Calculated properties

[PBEsol] CaYRu2Si2 (P4mm): mean density of states in a window of roughly ±0.2 eV centred on EF = 0.603 states/eV per atom, G_Hill = 55.28 GPa, VRH Young's modulus = 138.5 GPa, stiffness matrix element C11 = 213.9 GPa, stiffness matrix element C12 = 76.06 GPa, stiffness matrix element C13 = 52.22 GPa
[HSE06] ScZrRuRh (F-43m): mean density of states in a window of roughly ±0.2 eV centred on EF = 0.223 states/eV per atom